First-principles data

When Ga2AlSn (R-3m) is calculated with r²SCAN, the distance between the nearest gallium and aluminum atoms is 2.73 Å and the distance between the nearest gallium and tin atoms is 2.79 Å.
When cubic Sc3In is calculated with r²SCAN, the distance between the nearest scandium and indium atoms is 3.20 Å and the nearest-neighbour Sc–Sc distance is 3.20 Å.
We ran r²SCAN+rVV10 on Y6GeTe2Se3 (C2/m) and found that its distance between the nearest yttrium and germanium atoms is 2.83 Å, its distance between the nearest yttrium and selenium atoms is 2.85 Å and its distance between the nearest yttrium and tellurium atoms is 3.07 Å.
We ran r²SCAN on NbVFe (Amm2) and found that its nearest-neighbour Fe–Fe distance is 2.44 Å, its nearest-neighbour V–V distance is 2.44 Å, its distance between the nearest vanadium and iron atoms is 2.45 Å and its distance between the nearest niobium and iron atoms is 2.85 Å.